r2SCAN gives niobium incorporated on the vanadium sublattice (Nb_{V}) in VIr2Co (space group #123) (1 in every 8 substituted) a density of states N(E) averaged over approximately EF ± 0.4 eV of 0.606 states/eV per atom.
BEEF-vdW predicts that IrCu7 (space group #225) has a density of states N(E) averaged over approximately EF ± 0.4 eV of 0.487 states/eV per atom.
LAK predicts that SrMg2In9 (space group #123) has a density of states N(E) averaged over approximately EF ± 0.4 eV of 0.403 states/eV per atom.
r2SCAN gives Pt2Pd7 (space group #162) a density of states N(E) averaged over approximately EF ± 0.4 eV of 1.629 states/eV per atom.
HSE06 predicts that cobalt incorporated on the aluminum sublattice (Co_{Al}) in Ni2AlO4 (space group #141) (1 in every 4 substituted) (remark: doubtful: the cell isn't fully relaxed) has a density of states N(E) averaged over approximately EF ± 0.4 eV of 0.075 states/eV per atom, an electron spin polarization in an energy window around EF of 99.58 %, a M_tot per cell of 14 Bohr magnetons and a largest local spin magnetic moment μ_spin of 2.555 Bohr magnetons.
PBEsol gives a neutral vacant carbon site (Va_{C}) in RuCo2AlC (space group #123) (30-atom simulation cell) a density of states N(E) averaged over approximately EF ± 0.4 eV of 0.875 states/eV per atom, a M_tot per cell of 0.000 Bohr magnetons and a largest local spin magnetic moment μ_spin of 0.000 Bohr magnetons.
r2SCAN predicts that Sc5Si2Bi (space group #69) has a density of states N(E) averaged over approximately EF ± 0.4 eV of 1.073 states/eV per atom.
vdW-DF-C09 gives Ni6TiGe4 (space group #187) a density of states N(E) averaged over approximately EF ± 0.4 eV of 0.598 states/eV per atom.
rMS-RPBEl predicts that a neutral Pt vacancy (next to 6 Se) in Nb2Pt3S8Se2 (space group P-3m1) (45-atom cell) (remark: doubtful: the cells may differ in a second way, such as a distortion that only some of them made, so their differences needn't come from the stated change) has a density of states N(E) averaged over approximately EF ± 0.4 eV of 0.341 states/eV per atom.
HSE06 predicts that YTiCu3Pd3 (space group #6) has a density of states N(E) averaged over approximately EF ± 0.4 eV of 0.418 states/eV per atom.
PBEsol predicts that a neutral Cu vacancy (next to 6 Al and 3 Y) in YCuAl (space group P-62m) (27-atom cell) has a density of states N(E) averaged over approximately EF ± 0.4 eV of 0.581 states/eV per atom.
LDA predicts that Pd14CuBi (space group #38) has a density of states N(E) averaged over approximately EF ± 0.4 eV of 1.374 states/eV per atom.
WC predicts that Ti3FeN (space group #63) has a density of states N(E) averaged over approximately EF ± 0.4 eV of 0.761 states/eV per atom.
r2SCAN predicts that a neutral Li vacancy (6-fold site) in Li2CuRhO4 (space group P2/m) (32-atom cell) (remark: doubtful: the cells may be in different spin or electronic states, so their differences needn't come from the stated change) has a density of states N(E) averaged over approximately EF ± 0.4 eV of 0.318 states/eV per atom and an electron spin polarization in an energy window around EF of -73.62 %.
OFR2 predicts that a neutral Nb-on-Ga antisite in TiNbGaC (space group P-3m1) (32-atom cell) has a density of states N(E) averaged over approximately EF ± 0.4 eV of 0.453 states/eV per atom.
LDA predicts that Hf3Ag2 (space group #139) has a density of states N(E) averaged over approximately EF ± 0.4 eV of 0.867 states/eV per atom.